- hexafluoroacetylacetone (enol) adsorbed on Si(100)-(2×1), with one NH2 and one H on each dimer, and every NH2 on the same side of the row, coverage 0.85 per nm², reacted: 1 of its O on 1 Si, 1 of its C on 1 Si, inserted into a surface bond, and in the surface 1 Si-Si bond opened: ωB97M-V//r2SCAN+rVV10 (remark: not checked against measurements; other products may be lower) reactive adsorption energy relative to the gas-phase molecule (negative = exothermic) -2.00 eV
- Si$_{2}$Cl$_{6}$/β-Si$_{3}$N$_{4}$(0001) adsorption system, bare surface, coverage 0.67 per nm², reacted: split into Si2Cl4 (on N and Si) and 2 × Cl (on Si), 3 Si-Cl bonds opened and 1 Si-Cl bond formed: ωB97M-V//r2SCAN+rVV10 (remark: not checked against measurements; the surface is metastable, as it has a lower form; other products may be lower) reactive adsorption energy relative to the gas-phase molecule (negative = exothermic) -7.59 eV
- NO adsorbed on H-terminated Ge(100)-(2×1) with one H per dimer atom, coverage 0.78 per nm², reacted: its N on 2 Ge, inserted into a surface bond, and in the surface 1 Ge-Ge bond opened: rev-vdW-DF2//r2SCAN+rVV10 (remark: not checked against measurements; other products may be lower) reactive adsorption energy relative to the gas-phase molecule (negative = exothermic) -0.69 eV
- HBr on alpha-cristobalite SiO$_{2}$(101) bearing 4.9 surface NH$_{2}$ groups per nm², coverage 0.61 per nm², reacted: split into Br (unbound) and H (on N), 1 Br-H bond opened: r2SCAN+rVV10 (remark: not checked against measurements; the surface is metastable, as it has a lower form; other products may be lower) reactive adsorption energy relative to the gas-phase molecule (negative = exothermic) -0.97 eV
- Si2Cl6 adsorbed on bare GaAs(110), coverage 0.74 per nm², reacted: split into Si2Cl5 (on As) and Cl (on Ga), 1 Si-Cl bond opened: rev-vdW-DF2//r2SCAN+rVV10 (remark: the same calculation in r2SCAN+rVV10 missed its lab check; other products may be lower) reactive adsorption energy relative to the gas-phase molecule (negative = exothermic) -1.20 eV
- Ta(NtBu)(NEt2)3 adsorbed on hydroxylated β-Ga2O3(010), with 5.8 terminal OH and 5.8 bridging OH per nm², coverage 0.49 per nm², reacted: TaC16H40N4 (with H from the surface, on O): ωB97M-V//r2SCAN+rVV10 (remark: not checked against measurements; other products may be lower) reactive adsorption energy relative to the gas-phase molecule (negative = exothermic) -2.24 eV
- acetic acid adsorbed on GaN(0001), with H on three in four of the top Ga atoms, coverage 0.95 per nm², reacted: C2H5O2 (with H from the surface, on Ga): ωB97M-V//r2SCAN+rVV10 (remark: not checked against measurements; the slab has an unscreened polarization field; other products may be lower) reactive adsorption energy relative to the gas-phase molecule (negative = exothermic) -1.97 eV
- adsorbed WF$_{6}$ on the hydroxylated (001) surface of monoclinic ZrO$_{2}$, with 7.5 bridging OH groups per nm², coverage 0.93 per nm², reacted: split into WOF5 (with O from the surface, on Zr) and F (on Zr), 1 W-F bond opened: ωB97M-V//r2SCAN+rVV10 (remark: not checked against measurements; other products may be lower) reactive adsorption energy relative to the gas-phase molecule (negative = exothermic) -2.05 eV
- SiH2(NEt2)2 adsorbed on fluorinated rutile TiO2(110), with 5.2 terminal F and 5.2 bridging F per nm², coverage 0.65 per nm², reacted: SiC8H22N2F (with F from the surface, unbound), 1 Si-H bond opened and 1 N-H bond formed: HSE06-D3//r2SCAN+rVV10 (remark: not checked against measurements; electrons probably enter the slab's conduction band, so it's sensitive to the cell and method; depends on the slab's thickness; the surface is metastable, as it has a lower form; other products may be lower) reactive adsorption energy relative to the gas-phase molecule (negative = exothermic) -3.30 eV
- adsorbed SiHCl$_{3}$ on clean InP(110), coverage 0.68 per nm², reacted: split into SiHCl2 (on P) and Cl (on In), 1 Si-Cl bond opened: rev-vdW-DF2//r2SCAN+rVV10 (remark: the same calculation in r2SCAN+rVV10 missed its lab check; other products may be lower) reactive adsorption energy relative to the gas-phase molecule (negative = exothermic) -1.25 eV
- MoCl$_{5}$ on fluorinated wurtzite ZnO(10$\bar{1}$0), surface F density 11.9 × 10¹⁴ cm⁻², coverage 0.75 per nm², reacted: split into MoCl4 (on O and Zn) and Cl (on Zn), 1 Mo-Cl bond opened: ωB97M-V//r2SCAN+rVV10 (remark: not checked against measurements; the surface is metastable, as it has a lower form; other products may be lower) reactive adsorption energy relative to the gas-phase molecule (negative = exothermic) -2.86 eV